Simulation summary

- Co3Si [Cmcm, no. 63], (001)-oriented surface, film thickness 10.9 Å: DFT (r2SCAN) (remark: doubtful) spin polarization P close to the Fermi level -34.69 %
- Ru2GeSi [Fm-3m, no. 225]: r2SCAN+SOC E_f -0.4 eV per atom
- Mg3RhCu2 [P4/mmm], (110) surface, 6.6 Å film: hybrid DFT (HSE06) (remark: doubtful) WF 4.0 eV
- MgZrN2 [I4_1/amd, no. 141], (110)-oriented surface, film thickness 11.0 Å: r2SCAN+rVV10 E_vac − E_VBM 4.0 eV